Calculated properties

Ti2N (P42/mnm, #136), In in solid solution, chemical potentials bounded by the elemental phases or spontaneous vacancy formation, competing compounds not considered by DFT-r2SCAN (remark: this method missed its lab check; this route is in doubt) => equilibrium activation energy of diffusion by Ti vacancies, from its most stable site (Ti-rich) 5.19 eV, equilibrium activation energy of diffusion by Ti vacancies, from its most stable site (N-rich) 2.99 eV
TiSi2 (Cmcm), dissolved Ta, rich limits set by the pure elements or spontaneous vacancies, ignoring other compounds by DFT-r2SCAN (remark: this method missed its lab check; this route is in doubt) => equilibrium activation energy of diffusion by Ti vacancies, from its most stable site (Ti-rich) 8.07 eV, equilibrium activation energy of diffusion by Ti vacancies, from its most stable site (Si-rich) 6.62 eV